Simulation summary

We ran HSE06 ΔSCF on r2SCAN+rVV10 geometries on a C atom (in C5H13O2Si; bonded to 2 H and 2 C) of the adsorbed product of the step N-H* + Si(nPr)(OMe)3 → N-Si(nPr)(OMe)2* + MeOH on (0001) surface of β-Si₃N₄ with NH₂ and NH coverages of 6.0 and 6.0 nm⁻² (surface coverage 0.67 nm⁻²) (remark: not checked against measurements; the product may have lower forms) and found that its core-level C 1s binding-energy shift (relative to C bonded to 2 H and 2 C in gaseous Si(nPr)(OMe)3) is -1.33 eV.
We ran rev-vdW-DF2 on splitting of chemisorbed CH₃C(CH₃)N into adsorbed CH₃C(CH₂)N and a hydrogen adatom on Si-terminated TaSi₂(101̄2) and found that its C-H bond length in the transition state (breaking bond) is 1.51 Å, its magnitude of the imaginary frequency at the transition state in the rigid-slab approximation is 1040 cm-1, its net QTAIM charge on the adsorbate in the transition state is -1.32 e and its E_ZPE(TS) − E_ZPE(IS) is -0.19 eV.
We ran DFT (r2SCAN) on F_O in amorphous In-Zn oxide (In:Zn = 1:3) (O site originally coordinated by four Zn atoms at 1.92, 1.96, 1.99 and 2.02 Å) (remark: a learned potential made the glass; not checked against measurements; one site in one model; includes a lasting rearrangement of the glass; in a larger cell the conduction band may take its electrons) and found that its E_c − ε(+1/−1) is -1.52 eV.
When an In atom (neighbours O at 2.15, 2.16, 2.17 and 2.23 Å; nearest metal Zn at 2.95 Å; 1.94 Å from the defect) with the most spin in its sphere at an O vacancy (charge +1; the missing O was bonded to 4 In; nearest metals In at 1.9 Å, In at 2.1 Å, In at 2.4 Å, In at 2.9 Å and In at 3.7 Å) in non-crystalline In-Zn oxide of metal composition In:Zn = 5:1 is calculated with DFT (r2SCAN) (remark: a learned potential made the glass; it may ionize in a larger cell; this form is never the stable one in HSE06), the local s spin magnetization inside the PAW sphere is 0.096 electrons, the p-orbital spin population in the atom's PAW sphere is 0.059 electrons and the spin-up minus spin-down d occupation in the atom's PAW sphere is 0.006 electrons.
We ran r2SCAN ΔSCF on r2SCAN+rVV10 geometries on a Hf atom (in C6H17HfN2Se; bonded to 2 N and Se, and to 2 O of the surface) of the adsorbed product of the step O-Hf(NEtMe)3* + H2Se → O-Hf(NEtMe)2(SeH)* + HNEtMe (earlier: Hf(NEtMe)4 binds at O-H and loses NEtMe as HNEtMe) on α-cristobalite SiO2(101) with 4.9 single silanols per nm² (coverage 0.61 per nm²) (remark: not checked against measurements; the product may have lower forms; less sure for a transition metal in a compound) and found that its hafnium 4f7/2 photoemission binding-energy shift ΔE_b, referenced to Hf bound to 4 N in tetrakis(ethylmethylamino)hafnium gas is 0.89 eV, its initial-state part of the Hf 4f7/2 shift (relative to Hf bonded to 4 N in gaseous Hf(NEtMe)4) is 1.36 eV and its final-state (screening) part of the Hf 4f7/2 shift (relative to Hf bonded to 4 N in gaseous Hf(NEtMe)4) is -0.47 eV.
We ran ωB97M-V//ωB97X-D3(BJ) on gas-phase ZnHBr fragmenting into ZnH and atomic bromine (remark: not checked against measurements) and found that its 0 K bond dissociation energy is 4.01 eV.
When the gas-phase ion-pair formation e⁻ + RuCpMe(CO)2 → RuCpMe(CO)⁻ + CO⁺ + e⁻ is calculated with ωB97M-V//ωB97X-D3(BJ) (remark: not checked against measurements), the thermodynamic energy threshold E_thr at 0 K is 14.87 eV.
When the gas-phase dissociation InH2(NMe2) → InH(NMe2) + H is calculated with B2GP-PLYP-D3(BJ)//ωB97X-D3(BJ) (remark: not checked against measurements), the 0 K bond dissociation energy is 2.97 eV.
We ran DFT (r2SCAN) on an O atom (bonded to 3 In and 1 Zn; 3.42 Å from the defect) at an O vacancy holding one H (charge -1; as H on metal; the missing O was bonded to 3 In and 1 Zn; nearest metals In at 1.9 Å, Zn at 2.3 Å, In at 2.3 Å, In at 2.5 Å and In at 3.7 Å) in amorphous In-Ga-Zn oxide (In:Ga:Zn = 5:1:3) (remark: such values missed their lab check; a learned potential made the glass; it may ionize in a larger cell; metals trap two of the electrons, and in HSE06 such forms are almost never as stable as charge +1) and found that its ¹⁷O QCC (C_Q) is 0.49 MHz and its EFG tensor asymmetry is 0.40.
When selenium incorporated on the oxygen sublattice in hexagonal La₂O₃ (1a position, first shell 6 La + 6 O at mean distance 2.94 Å, under the most favourable growth conditions, chemical potentials vs the elements: Se -0.25 eV, O -1.69 eV) is calculated with r2SCAN with HSE06 band edges (remark: not checked against measurements), the ΔE_f(q = 0) with the Fermi energy at the VBM is 1.81 eV and the defect formation energy at mid-gap is 1.81 eV.
We ran PBEsol + Boltzmann transport with a constant mean free path on tetragonal Ga₂Hf (I4₁/amd, tetragonal) (relaxed using the r2SCAN functional) (remark: not checked against measurements) and found that its transverse orbital magnetoresistance ratio averaged over three axes for field times mean free path of 100 T nm is 3.3 %, its transverse orbital magnetoresistance ratio averaged over three axes for field times mean free path of 1000 T nm is 61 %, its longitudinal orbital magnetoresistance Δρ/ρ at Bℓ = 100 T nm, averaged over three axes is 1.3 % and its longitudinal orbital magnetoresistance Δρ/ρ at Bℓ = 1000 T nm, averaged over three axes is 23 %.
We ran hybrid DFT (HSE06) on t-phase ZrO₂ (space group P42/nmc) with 3.12 cation% Ba and 6.25 cation% Nb (unstressed, disorder represented by a single Zr₂₉Nb₂BaO₆₄ quasirandom cell) (remark: not checked against measurements; the tetragonal cell is distorted, and is tetragonal only on average; the cell is held, and may deform if free) and found that its ε_∞ (mean) is 4.75.
When a single Ru adatom on Ir-substituted Co(0001) (Ir in 1/4 of the top layer) is calculated with RPBE (remark: not checked against measurements; the added element's arrangement is assumed), the lowest-barrier direction's hop activation energy is 0.337 eV.
When a 6-atom Al cluster on Pt(111) (lowest form found, unreacted with the surface) is calculated with DFT (PBEsol) (remark: the same calculation in r2SCAN+rVV10 missed its lab check; a larger cell may hold a lower, longer shape; rests on an intact structure that is metastable against reacting with the surface), the splitting energy into 4-atom + 2-atom adsorbed clusters is -0.36 eV.
We ran harmonic transition-state theory on rev-vdW-DF2 on the dissociation of adsorbed CHCHCHCHC into adsorbed CCHCHCHC and H on Ir(111) (remark: this method missed its lab check on barriers) and found that its log10(k_f/s⁻¹) at 200 °C is 9.1, its log10(k_f/s⁻¹) at 300 °C is 9.9, its log10(k_f/s⁻¹) at 400 °C is 10.5 and its log10 k_b (s⁻¹ per site, unit coverages) at 300 °C is 6.2.
We ran binary-encounter-Bethe (BEB) theory on Hartree-Fock orbitals with an ωB97M-V threshold on gaseous RuOI2 (name: diiodooxoruthenium) (remark: not checked against measurements; Hartree-Fock's electronic state may differ from DFT's; a ground state's spin is unsure) and found that its σ_ion (total, electron impact, 70 eV) is 15.0 Å², its σ_ion (total, electron impact, 100 eV) is 14.3 Å², its σ_ion (total, electron impact, 200 eV) is 11.0 Å², its σ_ion (total, electron impact, 500 eV) is 6.38 Å² and its σ_ion (total, electron impact, 1000 eV) is 3.85 Å².
When the aqueous cleavage of the B-O bond of [B(OH)F2-OSiH3]⁻ (a cluster model of borosilicate glass) by water (3 further explicit waters, in pure water, dissociative path) is calculated with PBE0-D3(BJ)/SMD//B3LYP-D4 (remark: this method missed its lab check; the change with temperature is unreliable; rough, as its top isn't a saddle), the log₁₀(k_TST/s⁻¹) per bond (pure H₂O, 80 °C) is -2.8 and the log₁₀(k_TST/s⁻¹) per bond (pure H₂O, 160 °C) is -1.3.
We ran PBE0-D3(BJ)//ωB97X-D3(BJ) on the gas-phase oxidative addition Ru(CH2CHCH2)2 + SiH2Cl2 → RuH(CH2CHCH2)2(SiHCl2) (remark: the same calculation in ωB97M-V missed its lab check on transition metals' reaction enthalpies) and found that its reaction enthalpy ΔH_r (298 K) is -188.4 kJ/mol.
When Ti on Ta's site in amorphous Ta4N (mean over sites) is calculated with PBEsol on r2SCAN geometries (remark: not checked against measurements; a learned potential made the glass), the substitutional energy with respect to bulk titanium and bulk tantalum is -0.58 eV.
We ran ωB97M-V/SMD//B3LYP-D4 on the intermediate in the aqueous cleavage of the B-O bond of BF2-OSi(OH)3 (a cluster model of borosilicate glass) by HF (3 further explicit waters, etchant at 1 mol/L, associative path; at this point: adduct) and found that its Wiberg index of the scissile B–O bond to the leaving group is 0.79, its partial charge on the central B from IAO population analysis is 1.07 e and its IAO charge on the leaving O is -0.92 e.
We ran transition-state theory on r2SCAN+rVV10 on bis(cyclopentadienyl)dihydridomolybdenum adsorbed on a full inhibitor layer of aniline (bound by aniline → C6H6N* + ½ H2; 4.5 per nm²) on clean (100) surface of TiN (lateral cell area: 1.78 nm²) (remark: not checked against measurements; its electronic state is in doubt; with estimated vibrations) and found that its activation energy for molecular desorption from the Arrhenius equation at 250 °C is 0.43 eV, its log10 of the attempt frequency for molecular desorption in s⁻¹ at 250 °C is 17.0, its log10 k_des (k_des in s⁻¹) for desorption of the intact molecule at 150 °C is 11.9 and its log10 k_des (k_des in s⁻¹) for desorption of the intact molecule at 250 °C is 12.9.
When the reaction MoCl5 → MoCl4* + Cl* (with one of the surface's O pulled off it and onto the Mo) on amorphous TiO2 with 4.1 OH per nm² (1.46 nm² cell, gas at 10 Pa) is calculated with transition-state theory on optB88-vdW//r2SCAN+rVV10 (remark: r2SCAN+rVV10 missed its lab check on sticking probabilities; a higher saddle may lie on the way; one patch of a glass that a learned potential made; other bonds change too), the log10 of the backward rate constant (s⁻¹) at 250 °C is 5.8.
When an In atom (neighbours O at 2.05, 2.06, 2.08 and 2.09 Å; nearest metal In at 3.21 Å; 2.26 Å from the defect) at an O vacancy (charge +1; the missing O was bonded to 1 In, 1 Ga and 1 Zn; nearest metals Ga at 1.7 Å, Zn at 1.9 Å, In at 2.3 Å, Ga at 2.8 Å and Ga at 3.3 Å) in underdense amorphous InGaZnO₄ of density 5.53 g/cm³ is calculated with DFT (r2SCAN) (remark: a learned potential made the glass; this form is never the stable one in HSE06), the local s spin magnetization inside the PAW sphere is 0.006 electrons, the p-orbital spin population in the atom's PAW sphere is 0.004 electrons and the spin-up minus spin-down d occupation in the atom's PAW sphere is 0.003 electrons.
We ran r2SCAN+rVV10 on the band of the twist of GeH2 bonded to two Ge (mixed with the wag of GeH2 bonded to two Ge; 2 modes per cell) at the reacting site before the step H* + H* → H2(g) (with both atoms from the first of two neighbouring top atoms that aren't dimerised (GeH-H and GeH-H); each site atom also has an outer H) on H-covered Ge(001)-2×1 (2.6 nm² cell) and found that its share of the assigned vibration in the band is 75 %.
When an O atom (neighbours Ga at 1.95 Å (which has 4 O), Ga at 1.98 Å (4 O), Zn at 2.00 Å (4 O), In at 2.06 Å (4 O); 2.88 Å from the defect) at an O vacancy holding one H (charge +1; as H on metal; the missing O was bonded to 2 In, 1 Ga and 1 Zn; nearest metals Ga at 1.9 Å, Zn at 2.5 Å, In at 2.7 Å, In at 3.1 Å and In at 3.6 Å) in amorphous In-Ga-Zn oxide (In:Ga:Zn = 3:2:1) is calculated with LAK ΔSCF on r2SCAN geometries (remark: not checked against measurements; a learned potential made the glass; without the cell's charged background, about 0.2 eV higher per unit of positive charge), the O 1s core-level binding energy shift relative to the O average in the defect-free film is 1.57 eV.
When a threefold-coordinated Ga with a dangling bond, bonded to two As and one O, near the interface of Al₂O₃ on the cation-terminated In₀.₅Ga₀.₅As(001) surface (0.5 Å into the In0.5Ga0.5As from interface 2, the lower cation-terminated (001) face of In0.5Ga0.5As against Al2O3, total charge 0, reaction: Ga• + HCl → Ga-Cl + H) is calculated with LC-ωPBE (remark: one path at one site in one model; the dangling bond's spin starts on another atom; the released atom ends up bonded, not free; the products have a lower arrangement; not checked against measurements), the relative energy of the final state (zero: separated neutral dangling bond and HCl gas molecule) is -1.38 eV.
We ran HSE06-D3//r2SCAN+rVV10 on HNEt2 adsorbed on bare Si(100), with buckled dimers (p(2×2)) (0.85 intact molecules per nm²) (remark: the same calculation in r2SCAN+rVV10 missed its lab check) and found that its energy of adsorption, negative when adsorption is favorable is -2.10 eV.
We ran PBE0-D3(BJ)//ωB97X-D3(BJ) on the gas-phase ion-pair formation e⁻ + IrH2Cl → IrH2⁺ + Cl⁻ + e⁻ (remark: not checked against measurements) and found that its thermodynamic energy threshold E_thr at 0 K is 8.67 eV.
When the aqueous conversion of [Zr(H3SiO4)(OH)(H2O)6]²⁺ (dodecahedral, singlet, ligand bound by 1 O, protonated at O ×3) to [Zr(H3SiO4)(OH)(H2O)4]²⁺ (octahedral, singlet, ligand bound by 1 O, protonated at O ×3) (balanced by liquid water; ligand, in any protonation state: silicate) is calculated with PBE0-D3(BJ)/SMD//B3LYP-D4 with no outer waters (remark: not checked against measurements), the ΔG°(25 °C) is -17.6 kJ/mol.
We ran r2SCAN + Landauer transport on the Σ19 (532)[-111] symmetric tilt grain boundary in fcc Al (remark: this method missed its lab check) and found that its RA is 0.351 fΩ m², its mean electron reflectivity is 33.1 % and its Landauer G/A is 0.9420 ×10¹⁵ S/m².
When a free-standing Hf₀.₅Zr₀.₅O₂ slab (parent phase: polar orthorhombic Pca21, orientation: (001), cation layers: 6) (polar c axis, alternating Hf and Zr planes, 1×2 supercell, 1 OH⁻ adsorbed on the positive surface and 1 H⁺ on the negative surface per 53 Å² cell) is calculated with HSE06 on r2SCAN+rVV10 geometries (remark: not checked against measurements; includes the effect of the field from its faces' net charge; rough, as the bare film leaves this phase), the reaction energy ΔE per +/− charge pair deposited on the surfaces of the adsorbate-free slab, with H₂O as reactant (negative if downhill) is -0.158 eV.
We ran ωB97M-V//r2SCAN+rVV10 on the reaction O-H* + Hf(NMe2)4 → O-Hf(NMe2)3* + HNMe2 (Hf(NMe2)4 = tetrakis(dimethylamido)hafnium) on OH-covered m-HfO₂(1̄11) (terminal hydroxyls: 2.3 nm⁻², bridging hydroxyls: 2.3 nm⁻²) (lateral cell area: 1.31 nm²) (remark: r2SCAN+rVV10 missed its lab check on barriers) and found that its reaction barrier from the adsorbed state is 0.30 eV and its E_TS relative to the separated reactants is -3.04 eV.